SF4 (Fdd2, orthorhombic) | HSE06 | theoretical least direct gap: 6.63 eV
Ag2CuTaTe4 (P-42m, tetragonal) | HSE06 | theoretical least direct gap: 2.26 eV
BeGe4O9 (P21/m, monoclinic) | HSE06 | theoretical least direct gap: 4.41 eV | theoretical band gap with spin-orbit coupling: 4.41 eV | density: 5.73 g/cm³ | energy above competing phases: 26 meV/atom
SrTaNbO4 (Pmc21) | HSE06 | theoretical least direct gap: 2.43 eV | density: 7.58 g/cm³ | energy above competing phases: 69 meV/atom
Cs2Ni3HfTe6 (R-3m, rhombohedral) | HSE06 | theoretical least direct gap: 1.09 eV | theoretical band gap with spin-orbit coupling: 0.58 eV
Ba2PbTiO6 (Pmc21, orthorhombic) | HSE06 | theoretical least direct gap: 1.84 eV
Cd4Zn3Be13Te20 (P-4m2, tetragonal) | HSE06 | theoretical least direct gap: 2.04 eV
NaCdBSe3 (Cc) | r2SCAN+rVV10 | theoretical least direct gap: 2.65 eV
Cs2Nd2(SeO3)(TeO3)I4 (Pm, monoclinic) | HSE06 (remark: 4f levels left out) | theoretical least direct gap: 4.32 eV | theoretical band gap with spin-orbit coupling: 3.94 eV
γ-BiB3O6 (P21/c, monoclinic) | HSE06 | theoretical least direct gap: 4.84 eV
Ge2As3P (Pmm2, orthorhombic) | HSE06 | theoretical least direct gap: 1.66 eV | density: 4.29 g/cm³ | energy above competing phases: 30 meV/atom
CdGeN2 (I-42d, tetragonal) | HSE06 | theoretical least direct gap: 2.05 eV | theoretical band gap with spin-orbit coupling: 2.05 eV | density: 6.81 g/cm³ | energy above competing phases: 72 meV/atom